Computed values

## Zr6Al7 in R-3m
r2SCAN meta-GGA results
Zr–Zr nearest-neighbor distance: 2.63 Å
Al–Al nearest-neighbor distance: 2.65 Å
nearest-neighbour bond length d(Zr–Al): 3.01 Å

## Sr2YPaN4 in P2/m
r2SCAN meta-GGA results
nearest-neighbour bond length d(Pa–N): 2.28 Å
nearest-neighbour bond length d(Y–N): 2.44 Å
nearest-neighbour bond length d(Sr–N): 2.65 Å

## Co3Ni2Ir4 in C2/m
r2SCAN meta-GGA results
nearest-neighbour bond length d(Co–Ni): 2.52 Å
nearest-neighbour bond length d(Ni–Ir): 2.55 Å
nearest-neighbour bond length d(Co–Ir): 2.57 Å

## Pu3Br7Cl in P3m1
r2SCAN+rVV10 results
nearest-neighbour bond length d(Pu–Cl): 2.83 Å
nearest-neighbour bond length d(Pu–Br): 2.90 Å